{"formula": "tin-doped 4H-SiC (P6_3mc) containing 3.0×10²¹ cm⁻³ of substitutional Sn_C (6.25% of that sublattice)", "case": "ordered neutral h-site dopants, 4 Si neighbors, undoped-host lattice (r2SCAN), site sym. 3m, w/o SOC", "xc": "HSE06 on r²SCAN geometries", "remark": "not checked against measurements; another form is close in energy, and other methods may prefer it; the doped cell is a semimetal", "calculated mean energy of the lowest impurity band in the gap (above the valence band edge) [eV]": 0.09, "calculated bottom of the lowest impurity band in the gap (above the valence band edge) [eV]": -0.27, "calculated top of the lowest impurity band in the gap (above the valence band edge) [eV]": 0.44, "filling of the lowest impurity band in the gap [%]": 100, "share on Sn of the lowest impurity band in the gap [%]": 19, "share on Sn's neighbors of the lowest impurity band in the gap [%]": 24}
{"formula": "Sn-doped 3C-SiC (F-43m) with 3.7% of the C sites substituted (1.8×10²¹ cm⁻³)", "case": "non-SOC calculation, ordered array of neutral impurities, host at its undoped r2SCAN lattice constants", "xc": "DFT (r2SCAN)", "remark": "not checked against measurements; the valence band edge is ill-defined", "calculated mean energy of the lowest impurity band in the gap (above the valence band edge) [eV]": 0.34, "calculated bottom of the lowest impurity band in the gap (above the valence band edge) [eV]": -0.18, "calculated top of the lowest impurity band in the gap (above the valence band edge) [eV]": 1.46, "filling of the lowest impurity band in the gap [%]": 100, "share on Sn of the lowest impurity band in the gap [%]": 35, "share on Sn's neighbors of the lowest impurity band in the gap [%]": 24}
{"formula": "Bi-doped 3C-SiC (F-43m) with 3.12% of the C sites substituted (1.5×10²¹ cm⁻³)", "case": "non-SOC calculation, ordered array of neutral impurities, host at its undoped r2SCAN lattice constants", "xc": "TASK on r²SCAN geometries", "remark": "not checked against measurements; the valence band edge is ill-defined", "calculated mean energy of the lowest impurity band in the gap (above the valence band edge) [eV]": 0.06, "calculated bottom of the lowest impurity band in the gap (above the valence band edge) [eV]": -0.15, "calculated top of the lowest impurity band in the gap (above the valence band edge) [eV]": 0.65, "filling of the lowest impurity band in the gap [%]": 100, "share on Bi of the lowest impurity band in the gap [%]": 30, "share on Bi's neighbors of the lowest impurity band in the gap [%]": 16}
{"formula": "3C-SiC (F-43m) with Sn on 3.12% of the C sites (1.5×10²¹ cm⁻³)", "case": "periodic array of neutral dopants, at the undoped r2SCAN lattice, no spin-orbit coupling", "xc": "HSE06 on r²SCAN geometries", "remark": "not checked against measurements; the valence band edge is ill-defined", "calculated mean energy of the lowest impurity band in the gap (above the valence band edge) [eV]": 0.37, "calculated bottom of the lowest impurity band in the gap (above the valence band edge) [eV]": 0.37, "calculated top of the lowest impurity band in the gap (above the valence band edge) [eV]": 1.08, "filling of the lowest impurity band in the gap [%]": 100, "share on Sn of the lowest impurity band in the gap [%]": 37, "share on Sn's neighbors of the lowest impurity band in the gap [%]": 22}
{"formula": "Bi-doped 3C-SiC (F-43m) with 6.25% of the C sites substituted (3.0×10²¹ cm⁻³)", "case": "non-SOC calculation, ordered array of neutral impurities, host at its undoped r2SCAN lattice constants", "xc": "LAK on r²SCAN geometries", "remark": "not checked against measurements; the valence band edge is ill-defined", "calculated mean energy of the lowest impurity band in the gap (above the valence band edge) [eV]": 0.08, "calculated bottom of the lowest impurity band in the gap (above the valence band edge) [eV]": -0.18, "calculated top of the lowest impurity band in the gap (above the valence band edge) [eV]": 0.65, "filling of the lowest impurity band in the gap [%]": 100, "share on Bi of the lowest impurity band in the gap [%]": 34, "share on Bi's neighbors of the lowest impurity band in the gap [%]": 19}
{"formula": "germanium-doped 4H-SiC (P6_3mc) containing 1.3×10²¹ cm⁻³ of substitutional Ge_C (2.78% of that sublattice)", "case": "neutral dopants periodically arranged on quasi-cubic sites (4 Si neighbors, symmetry 3m), undoped lattice constants from r2SCAN, SOC omitted", "xc": "LAK on r²SCAN geometries", "remark": "not checked against measurements; another form is close in energy, and other methods may prefer it; the valence band edge is ill-defined", "calculated mean energy of the lowest impurity band in the gap (above the valence band edge) [eV]": 0.21, "calculated bottom of the lowest impurity band in the gap (above the valence band edge) [eV]": -0.04, "calculated top of the lowest impurity band in the gap (above the valence band edge) [eV]": 0.72, "filling of the lowest impurity band in the gap [%]": 100, "share on Ge of the lowest impurity band in the gap [%]": 26, "share on Ge's neighbors of the lowest impurity band in the gap [%]": 18}
{"formula": "cubic SiC (3C, F-43m) doped with 7.6×10²⁰ cm⁻³ Sn (1.56% of the C sites)", "case": "non-SOC calculation, ordered array of neutral impurities, host at its undoped r2SCAN lattice constants", "xc": "LAK on r²SCAN geometries", "remark": "not checked against measurements", "calculated mean energy of the lowest impurity band in the gap (above the valence band edge) [eV]": 0.75, "calculated bottom of the lowest impurity band in the gap (above the valence band edge) [eV]": 0.57, "calculated top of the lowest impurity band in the gap (above the valence band edge) [eV]": 1.23, "filling of the lowest impurity band in the gap [%]": 100, "share on Sn of the lowest impurity band in the gap [%]": 35, "share on Sn's neighbors of the lowest impurity band in the gap [%]": 22}